Simulation summary

formula; space group; case; method; remark; work function [eV]
MnNbRuTi; -; film, in (110) orientation,, thickness ≈ 9 Å, Co substituted for the outermost Mn; HSE06; -; 4.62
CuTe₂Zn(112̄0) surface; P3m1, trigonal; 8.3 Å thick; HSE06; -; 5.61
CrIr₅(010) surface; Cmmm, orthorhombic; 11.4 Å thick; PBEsol; -; 5.37
AlSb₂Ti₈(100) surface; C2/m, monoclinic; 13.3 Å thick; HISS; -; 3.96
Ti2Pt2Pd; P4/mbm; (100) surface, 14.6 Å film; PBEsol; -; 4.55
Co3Ni2Ag; P-6m2; (11-20) surface, 5.1 Å film; r2SCAN; -; 4.43
Mn3Sn2; -; (10-11) film, about 9 Å thick, with Si for the outermost Sn; r2SCAN; doubtful: the result may owe much to the strain of another method's geometry; 4.42
CoMg₂Sn(112̄0) surface; P6₃/mmc, hexagonal; 8.8 Å thick; PBEsol; -; 4.19
MoNb₅(010) surface; Cmmm, orthorhombic; 20.5 Å thick; SG4; -; 4.51
Hf6CN2; P-31m; (11-20) surface, 5.6 Å film; PBEsol; -; 3.39
Pt₆Zn₅Zr(010) surface; Cmmm, orthorhombic; 12.0 Å thick; PBEsol; -; 4.87
TiV2Mo; -; (110) film, about 9 Å thick, with Zr for the outermost Ti; PBEsol; -; 4.25
Sc₃Se(100) surface; I4̄, tetragonal; 11.0 Å thick; HISS; -; 2.90
AuAg8; -; (110) film, about 12 Å thick ({100} on the underlying cubic axes), with Cu for the outermost Ag; r2SCAN; -; 4.30
AlBaCu₂(101̄0) surface; R3̄m, rhombohedral; 7.4 Å thick; LDA; -; 3.15
Ti2MoSb; P4/mmm; (110) surface, 9.6 Å film; r2SCAN+SOC; -; 4.34